Calculated properties

tetragonal IrBaGe3 [I4mm, tetragonal], Sb_Ge center (4-fold site), substituted fraction x = 1/15 | r2SCAN+SOC (remark: doubtful: it includes the strain energy of another functional's geometry) | ΔE_sub: -0.11 eV
Cs2CaCl2I2 [I4/mmm], Br substituting for I, 1 in 10 | PBEsol+D3(BJ) (remark: doubtful: it includes the strain energy of another functional's geometry) | ΔE_sub: -0.33 eV
tetragonal W6NbTa [P4/mmm, tetragonal], Mo_Ta center, substituted fraction x = 1/4 | DFT-r2SCAN | ΔE_sub: 0.23 eV
Ti3IrRhIn3 [P3], Co substituting for Rh, 1 in 6 | DFT-HSE06 (remark: doubtful: it includes the strain energy of another functional's geometry) | ΔE_sub: 1.89 eV
Fe3Al [P4/mmm], Mn substituting for Fe (next to 2 Al and 12 Fe), 1 in 24 | DFT-r2SCAN | ΔE_sub: 0.45 eV
monoclinic Y4SiPTe2 [P2/m, monoclinic], Sn_Si center, substituted fraction x = 1/4 | SevenNet-l3i5 (machine-learned potential) | ΔE_sub: 0.33 eV
Cd3HgS2Se2 [R3m], Ga substituting for Hg, 1 in 4 | rev-vdW-DF2 (remark: doubtful: it includes the strain energy of another functional's geometry) | ΔE_sub: -0.72 eV
trigonal Mo3S3Se2Te [P3m1, trigonal], As_Te center, substituted fraction x = 1/4 | r2SCAN+D3(BJ)-ATM | ΔE_sub: 0.25 eV
trigonal PdTiGe [P31m, trigonal], Ta_Ti center, substituted fraction x = 1/9 | DFT-r2SCAN | ΔE_sub: 0.94 eV
cubic Zn3Zr3N [Fd-3m, cubic], vanadium atom occupying a Zr lattice site, substituted fraction x = 1/12 | DFT (LDA) (remark: doubtful: it includes the strain energy of another functional's geometry) | ΔE_sub: 1.10 eV
tetragonal AgAuPdCa [I-4m2, tetragonal], Cd_Au center, substituted fraction x = 1/8 | PET-OMat-S (machine-learned potential) | ΔE_sub: 0.51 eV
hexagonal WNa6P4 [P63mc, hexagonal], S_P center (7-fold site), substituted fraction x = 1/16 | DFT-r2SCAN | ΔE_sub: -0.80 eV
tetragonal Au2RhY [P4/mmm, tetragonal], Lu_Y center, substituted fraction x = 1/8 | MACE-MPA-0 (machine-learned potential) | ΔE_sub: -0.26 eV
orthorhombic germanium(IV) sulfide [Fdd2, orthorhombic], Mg_Ge center (site 1 of 2), substituted fraction x = 1/12 | DFT-HSE06 (remark: doubtful: it includes the strain energy of another functional's geometry) | ΔE_sub: 1.29 eV
cubic AlCu3Te4 [P-43m, cubic], Co_Al center, substituted fraction x = 1/4 | MACE-MPA-0 (machine-learned potential) | ΔE_sub: 1.25 eV
rhombohedral RuLaBa2O6 [R-3, rhombohedral], Br_O center, substituted fraction x = 1/18 | DFT-PBEsol (remark: not the ground state) | ΔE_sub: 2.03 eV
orthorhombic InHg2CuS4 [Pmn21, orthorhombic], Pb_Cu center, substituted fraction x = 1/4 | r2SCAN-L (remark: doubtful: it includes the strain energy of another functional's geometry) | ΔE_sub: 0.72 eV
triclinic Zn3PtCa3 [P-1, triclinic], Ag_Pt center, substituted fraction x = 1/4 | rev-vdW-DF2 (remark: doubtful: it includes the strain energy of another functional's geometry) | ΔE_sub: 1.47 eV
LaCuS2 [P21/c], As substituting for S (3-fold site), 1 in 16 | DFT-r2SCAN | ΔE_sub: 2.10 eV
rhombohedral IGZO [R3m, rhombohedral], Nb_In center, substituted fraction x = 1/4 | WC (remark: doubtful: it includes the strain energy of another functional's geometry) | ΔE_sub: -0.90 eV
rhombohedral AgRhF6 [R-3, rhombohedral], Bi_Ag center, substituted fraction x = 1/4 | MS-B86bl (remark: doubtful: it includes the strain energy of another functional's geometry) | ΔE_sub: -4.79 eV
ScCo [Pm-3m], W substituting for Sc, 1 in 16 | DFT-PBEsol (remark: doubtful) | ΔE_sub: 0.84 eV
Sn5BiSe6 [C2/m], Pb substituting for Sn (site 3 of 3), 1 in 20 | TM (remark: doubtful: it includes the strain energy of another functional's geometry) | ΔE_sub: -0.08 eV
tetragonal CoIr9Ti2 [P4/mmm, tetragonal], Ru_Ir center (site 1 of 4), substituted fraction x = 1/36 | DFT-r2SCAN (remark: not the ground state; doubtful) | ΔE_sub: 0.23 eV
fcc ruthenium metal, Ni_Ru center, substituted fraction x = 1/27 | r2SCAN+rVV10 | ΔE_sub: 0.21 eV
cubic AlFeCo2 [Fm-3m, cubic], Zn_Fe center, substituted fraction x = 1/8 | DFT-r2SCAN | ΔE_sub: 1.30 eV
tetragonal Al5Ir4Ta [P4/mmm, tetragonal], In_Al center (site 2 of 3), substituted fraction x = 1/20 | r2SCAN+SOC (remark: doubtful: it includes the strain energy of another functional's geometry) | ΔE_sub: 1.68 eV
trigonal Al4InBAs6 [P3m1, trigonal], Sn_In center, substituted fraction x = 1/4 | PBEsol+D3(BJ) (remark: doubtful: it includes the strain energy of another functional's geometry) | ΔE_sub: 0.59 eV
corundum-type titanium sesquioxide [R-3c, rhombohedral], Hf_Ti center, substituted fraction x = 1/16 | DFT-PBEsol | ΔE_sub: 0.09 eV
4H(a)-tantalum diselenide, Sn_Se center (site 1 of 4), substituted fraction x = 1/32 | rVV10 (remark: doubtful: the cells may differ in a second way, such as a distortion that only some of them made, so their differences needn't come from the stated change) | ΔE_sub: 1.88 eV
monoclinic Al4PtCa [P21/m, monoclinic], Zn_Al center (4-fold site), substituted fraction x = 1/16 | BLYP (remark: doubtful: it includes the strain energy of another functional's geometry) | ΔE_sub: 0.62 eV
famatinite Cu3SbS4, Sn_Cu center (site 2 of 2), substituted fraction x = 1/12 | DFT-HSE06 (remark: doubtful: it includes the strain energy of another functional's geometry) | ΔE_sub: 2.24 eV